SiH2Br2 on hydroxylated α-cristobalite SiO2(101) with 4.9 Q3 silanols per nm², molecular adsorption, coverage 0.61 nm⁻² | RPBE-D3//r2SCAN+rVV10 (remark: the same calculation in r2SCAN+rVV10 missed its lab check) | adsorption energy E_ads (negative = exothermic): -0.43 eV
SiCl4 adsorbed at the fluorinated (-111) face of monoclinic HfO2, 18.3 F per square nanometre, molecular adsorption, coverage 0.76 nm⁻² | HSE06-D3//r2SCAN+rVV10 (remark: not checked against measurements; the surface is metastable, as it has a lower form) | adsorption energy E_ads (negative = exothermic): -0.58 eV
SiH3(NMe2) adsorbed on Si(100)-(2×1), with one Cl on each dimer atom, molecular adsorption, coverage 0.85 nm⁻² | rev-vdW-DF2//r2SCAN+rVV10 (remark: not checked against measurements) | adsorption energy E_ads (negative = exothermic): -0.30 eV
MoCl4 adsorbed on Mo(110) precovered with 10.7 H per nm², 1.12 nm² cell | rev-vdW-DF2 (remark: this method missed its lab check on clean surfaces; it may split as it lands) | E_ads (negative if bound): -4.44 eV
Pd(acac)2 adsorbed on hydroxylated α-Al2O3(0001), with 15.3 bridging OH per nm², coverage 0.73 per nm², intact | ωB97M-V//r2SCAN+rVV10 (remark: not checked against measurements) | adsorption energy E_ads (negative = exothermic): -1.75 eV